A La–Ta defect pair (La_Zr–Ta_Zr) in m-ZrO2 (charge -1, spin 1/2, about C1 symmetry, nucleus: Zr with 7 O at 2.02 to 2.29 Å, 3.96 Å from the atom with the most spin) was studied in DD-PBE0 on HSE06 geometries (remark: hardly checked against measurements for such a metal; the isotropic part is numerically unsure by about 3 MHz; the isotropic part lacks core polarization), where its isotropic ⁹¹Zr hyperfine coupling a equals 5.21 MHz.